First-principles data

Calculations on conduction-band electrons in lanthanum diarsenide in P2<sub>1</sub>/c, no. 14 with HSE06 + SOC yield a S (600 K, doping 1e+18 cm⁻³) of -166 μV/K, a S (600 K, doping 1e+19 cm⁻³) of -333 μV/K, a S (600 K, doping 1e+20 cm⁻³) of -164 μV/K and a S (600 K, doping 1e+21 cm⁻³) of -48 μV/K.
Calculations on conduction-band electrons in Ba<sub>2</sub>ZnF<sub>6</sub> in I4/mmm, no. 139 with r²SCAN + SOC yield a S (600 K, doping 1e+18 cm⁻³) of -518 μV/K, a S (600 K, doping 1e+19 cm⁻³) of -321 μV/K, a S (600 K, doping 1e+20 cm⁻³) of -143 μV/K and a S (600 K, doping 1e+21 cm⁻³) of -38 μV/K.
With HSE06 + SOC, we obtain for free holes in Ag<sub>2</sub>GaAlTe<sub>4</sub> in I-4, no. 82 a S (600 K, doping 1e+18 cm⁻³) of 534 μV/K, a S (600 K, doping 1e+19 cm⁻³) of 341 μV/K, a S (600 K, doping 1e+20 cm⁻³) of 178 μV/K and a S (600 K, doping 1e+21 cm⁻³) of 65 μV/K.
Calculations on free holes in RbCu<sub>2</sub>VS<sub>4</sub> in Ama2, no. 40 with r²SCAN + SOC (remark: The undoped crystal's own electrons and holes change the coefficient by 10 μV/K or more up to 10¹⁸ per cm³ at 900 K, and the second set's often at heavier doping and lower temperature too. Those values hang on the gap, and on giving electrons and holes the same relaxation time. r2SCAN usually makes a gap too narrow. HSE06 gives these bands a gap of 2.13 eV) yield a S (600 K, doping 1e+18 cm⁻³) of 762 μV/K, a S (600 K, doping 1e+19 cm⁻³) of 564 μV/K, a S (600 K, doping 1e+20 cm⁻³) of 367 μV/K and a S (600 K, doping 1e+21 cm⁻³) of 180 μV/K.
Calculations on free holes in SrAl<sub>2</sub>Ge<sub>2</sub>O<sub>8</sub> in P-3, no. 147 with r²SCAN + SOC (remark: The holes are so heavy that they may hop rather than move in bands, which the calculation assumes) yield a S (600 K, doping 1e+18 cm⁻³) of 814 μV/K, a S (600 K, doping 1e+19 cm⁻³) of 616 μV/K, a S (600 K, doping 1e+20 cm⁻³) of 417 μV/K and a S (600 K, doping 1e+21 cm⁻³) of 218 μV/K.
Calculations on conduction-band electrons in SrScSi<sub>4</sub>N<sub>7</sub> in P6<sub>3</sub>mc, no. 186 with r²SCAN + SOC yield a S (600 K, doping 1e+18 cm⁻³) of -718 μV/K, a S (600 K, doping 1e+19 cm⁻³) of -520 μV/K, a S (600 K, doping 1e+20 cm⁻³) of -328 μV/K and a S (600 K, doping 1e+21 cm⁻³) of -155 μV/K.
Calculations on conduction-band electrons in In<sub>3</sub>AlAs<sub>4</sub> in P-43m, no. 215 with HSE06 + SOC yield a S (600 K, doping 1e+18 cm⁻³) of -239 μV/K and a S (600 K, doping 1e+19 cm⁻³) of -91 μV/K.
Calculations on holes in SrCaAs2O7 in P-1 with HSE06 + SOC (remark: The holes are so heavy that they may hop rather than move in bands, which the calculation assumes) yield a S (600 K, doping 1e+18 cm⁻³) of 812 μV/K, a S (600 K, doping 1e+19 cm⁻³) of 614 μV/K, a S (600 K, doping 1e+20 cm⁻³) of 415 μV/K and a S (600 K, doping 1e+21 cm⁻³) of 217 μV/K.
Calculations on conduction-band electrons in erbium oxysulfide in P-3m1, no. 164 with hybrid DFT (HSE06) yield a S (600 K, doping 1e+18 cm⁻³) of -606 μV/K, a S (600 K, doping 1e+19 cm⁻³) of -408 μV/K, a S (600 K, doping 1e+20 cm⁻³) of -220 μV/K and a S (600 K, doping 1e+21 cm⁻³) of -78 μV/K.
Calculations on conduction-band electrons in ScSiTe<sub>3</sub> in P-31m, no. 162 with HSE06 + SOC yield a S (600 K, doping 1e+18 cm⁻³) of -628 μV/K, a S (600 K, doping 1e+19 cm⁻³) of -431 μV/K, a S (600 K, doping 1e+20 cm⁻³) of -239 μV/K and a S (600 K, doping 1e+21 cm⁻³) of -81 μV/K.
With HSE06 + SOC, we obtain for conduction-band electrons in MgZrPt<sub>2</sub>Sb<sub>2</sub> in I-42d, no. 122 a S (600 K, doping 1e+18 cm⁻³) of -392 μV/K, a S (600 K, doping 1e+19 cm⁻³) of -235 μV/K, a S (600 K, doping 1e+20 cm⁻³) of -130 μV/K and a S (600 K, doping 1e+21 cm⁻³) of -112 μV/K.
With HSE06 + SOC, we obtain for conduction-band electrons in In<sub>2</sub>(C<sub>2</sub>O<sub>4</sub>)(SeO<sub>3</sub>)<sub>2</sub>·4H<sub>2</sub>O in P-1, no. 2 (remark: The electrons are so heavy that they may hop rather than move in bands, which the calculation assumes) a S (600 K, doping 1e+18 cm⁻³) of -736 μV/K, a S (600 K, doping 1e+19 cm⁻³) of -537 μV/K, a S (600 K, doping 1e+20 cm⁻³) of -338 μV/K and a S (600 K, doping 1e+21 cm⁻³) of -133 μV/K.
With r²SCAN + SOC, we obtain for conduction-band electrons in ε-vanadyl phosphate in Cc, no. 9 a S (600 K, doping 1e+18 cm⁻³) of -772 μV/K, a S (600 K, doping 1e+19 cm⁻³) of -574 μV/K, a S (600 K, doping 1e+20 cm⁻³) of -377 μV/K and a S (600 K, doping 1e+21 cm⁻³) of -193 μV/K.
Calculations on conduction-band electrons in Ba<sub>3</sub>CaO<sub>4</sub> in Amm2, no. 38 with HSE06 + SOC yield a S (600 K, doping 1e+18 cm⁻³) of -580 μV/K, a S (600 K, doping 1e+19 cm⁻³) of -384 μV/K, a S (600 K, doping 1e+20 cm⁻³) of -205 μV/K and a S (600 K, doping 1e+21 cm⁻³) of -88 μV/K.
With HSE06 + SOC, we obtain for conduction-band electrons in Ba<sub>3</sub>GeS<sub>5</sub> in Pnma, no. 62 a S (600 K, doping 1e+18 cm⁻³) of -632 μV/K, a S (600 K, doping 1e+19 cm⁻³) of -434 μV/K, a S (600 K, doping 1e+20 cm⁻³) of -241 μV/K and a S (600 K, doping 1e+21 cm⁻³) of -74 μV/K.
With HSE06 + SOC, we obtain for free holes in LaBiO<sub>2</sub>Te in I4mm, no. 107 a S (600 K, doping 1e+18 cm⁻³) of 737 μV/K, a S (600 K, doping 1e+19 cm⁻³) of 539 μV/K, a S (600 K, doping 1e+20 cm⁻³) of 341 μV/K and a S (600 K, doping 1e+21 cm⁻³) of 148 μV/K.